protolysis reaction RuCl₄(g) + HN(CH₃)₂(g) → Ru(N(CH₃)₂)Cl₃(g) + HCl(g) / ωB97X-D3(BJ) (remark: a ground state's spin is unsure) / entropy of reaction at 298 K and 1 bar: -11.9 J/(mol K) / ZPE correction to ΔH_rxn: -11.5 kJ mol⁻¹
the gas-phase protolysis TiI4 + PH3 → Ti(PH2)I3 + HI / ωB97X-D3(BJ) / entropy of reaction at 298 K and 1 bar: 25.7 J/(mol K) / ZPE correction to ΔH_rxn: -7.2 kJ mol⁻¹
gas-phase ligand exchange Nb((CH3)3CN)(N(CH3)2)3 + Si2H6 → NbH((CH3)3CN)(N(CH3)2)2 + CH3N(CH3)SiH2SiH3 / ωB97X-D3(BJ) / entropy of reaction at 298 K and 1 bar: 47.9 J/(mol K) / ZPE correction to ΔH_rxn: 0.1 kJ mol⁻¹
gas-phase oxidative addition TaHCp2 + PH3 → TaH2(PH2)Cp2 / ωB97X-D3(BJ) / entropy of reaction at 298 K and 1 bar: -177.7 J/(mol K) / ZPE correction to ΔH_rxn: 16.8 kJ mol⁻¹
addition channel of the gas-phase VOCl₃ + CH₃OH reaction leading to V(CH₃O)(OH)Cl₃ / ωB97X-D3(BJ) / entropy of reaction at 298 K and 1 bar: -161.5 J/(mol K) / ZPE correction to ΔH_rxn: 2.9 kJ mol⁻¹
the gas-phase protolysis Ga(C2H5)2F + HF → Ga(C2H5)F2 + C2H6 / ωB97X-D3(BJ) / entropy of reaction at 298 K and 1 bar: 10.4 J/(mol K) / ZPE correction to ΔH_rxn: 8.0 kJ mol⁻¹
the gas-phase oxidative addition Mo(CH2CHCHCH2)2 + H2O → MoH(CH2CHCHCH2)2(OH) / ωB97X-D3(BJ) / entropy of reaction at 298 K and 1 bar: -175.6 J/(mol K) / ZPE correction to ΔH_rxn: 13.9 kJ mol⁻¹
formation of Ni(SiCl₃)Cl from NiCl₂ and SiCl₂ via gas-phase insertion / ωB97X-D3(BJ) (remark: an atom bridges the metal and another atom in the product) / entropy of reaction at 298 K and 1 bar: -166.2 J/(mol K) / ZPE correction to ΔH_rxn: 7.2 kJ mol⁻¹
the gas-phase reaction HfCl4 + SiH3OH → Hf(OSiH3)Cl3 + HCl, second reactant: a molecular model of a lone silanol, in its smallest model; surface modeled: silica / ωB97X-D3(BJ) / entropy of reaction at 298 K and 1 bar: -2.7 J/(mol K)
oxidative addition of CH₃OH to Rh(C₂H₄)₂(acac) in the gas phase, giving RhH(C₂H₄)₂(CH₃O)(acac), acac: acetylacetonate / ωB97X-D3(BJ) / entropy of reaction at 298 K and 1 bar: -161.6 J/(mol K) / ZPE correction to ΔH_rxn: 1.0 kJ mol⁻¹
the gas-phase abstraction Sn(CH3)4 + F → Sn(CH2)(CH3)3 + HF / ωB97X-D3(BJ) / entropy of reaction at 298 K and 1 bar: 49.5 J/(mol K) / ZPE correction to ΔH_rxn: -12.0 kJ mol⁻¹
gas-phase reaction GaH(C₂H₅)₂ + H₂ → GaH₂(C₂H₅) + C₂H₆ / ωB97X-D3(BJ) / entropy of reaction at 298 K and 1 bar: 28.6 J/(mol K) / ZPE correction to ΔH_rxn: 17.0 kJ mol⁻¹
formation of Ga(SiHClCH₃)(CH₃)₂ from Ga(CH₃)₃ and SiHCl via gas-phase insertion / ωB97X-D3(BJ) / entropy of reaction at 298 K and 1 bar: -153.9 J/(mol K) / ZPE correction to ΔH_rxn: 12.9 kJ mol⁻¹
SiH₂N(CH₃)₂ + HF abstraction channel of the gas-phase F + SiH₃N(CH₃)₂ reaction / ωB97X-D3(BJ) / entropy of reaction at 298 K and 1 bar: 15.4 J/(mol K) / ZPE correction to ΔH_rxn: -0.6 kJ mol⁻¹
the gas-phase protolysis Zn(C2H5)(OH) + H2O → Zn(OH)2 + C2H6 / ωB97X-D3(BJ) / entropy of reaction at 298 K and 1 bar: -11.4 J/(mol K) / ZPE correction to ΔH_rxn: 4.5 kJ mol⁻¹
formation of GeH₃SiHCl₂ from SiH₂Cl₂ and GeH₂ via gas-phase insertion / ωB97X-D3(BJ) / entropy of reaction at 298 K and 1 bar: -143.8 J/(mol K) / ZPE correction to ΔH_rxn: 11.7 kJ mol⁻¹
gas-phase ligand exchange Nb((CH3)3CN)(N(CH3)2)3 + AlH(CH3)2 → NbH((CH3)3CN)(N(CH3)2)2 + Al(N(CH3)2)(CH3)2 / ωB97X-D3(BJ) / entropy of reaction at 298 K and 1 bar: 16.5 J/(mol K) / ZPE correction to ΔH_rxn: 3.3 kJ mol⁻¹
gas-phase reaction of Sc(N(CH₃)₂)3 with HBr to form Sc(N(CH₃)₂)2Br and HN(CH₃)₂ / ωB97X-D3(BJ) / entropy of reaction at 298 K and 1 bar: 26.7 J/(mol K) / ZPE correction to ΔH_rxn: 17.6 kJ mol⁻¹
gas-phase reaction Pt(MeCp)Me3 + NH3 → PtMe3(NH2) + MeCpH / PBE0-D3(BJ) (remark: not checked against measurements) / reaction entropy at 298 K and 1 bar: 38 J/(mol K)
gas-phase protolysis of cyclopentadienylindium(I) with CH₃OH to In(CH₃O) + CpH / ωB97X-D3(BJ) / entropy of reaction at 298 K and 1 bar: 27.2 J/(mol K) / ZPE correction to ΔH_rxn: -3.2 kJ mol⁻¹
gas-phase reaction BCl₃ + CH₃C(O)OH → BCl₂OC(CH₃)(O) + HCl / ωB97X-D3(BJ) / entropy of reaction at 298 K and 1 bar: -8.0 J/(mol K) / ZPE correction to ΔH_rxn: -10.7 kJ mol⁻¹
the gas-phase addition WO2Cl2 + HCOOH → WO(HCOO)(OH)Cl2 / ωB97X-D3(BJ) / entropy of reaction at 298 K and 1 bar: -176.2 J/(mol K) / ZPE correction to ΔH_rxn: 2.7 kJ mol⁻¹
reaction of NiCl₂ with Si₂Cl₆ to form Ni(SiCl₃)Cl and SiCl₄ in the gas phase / ωB97X-D3(BJ) (remark: an atom bridges the metal and another atom in the product) / entropy of reaction at 298 K and 1 bar: 1.9 J/(mol K) / ZPE correction to ΔH_rxn: 1.5 kJ mol⁻¹
protolysis reaction GaF₃(g) + (CH₃)₂NNH₂(g) → Ga(CH₃N(CH₃)NH)F₂(g) + HF(g) / ωB97X-D3(BJ) / entropy of reaction at 298 K and 1 bar: -18.6 J/(mol K) / ZPE correction to ΔH_rxn: -9.3 kJ mol⁻¹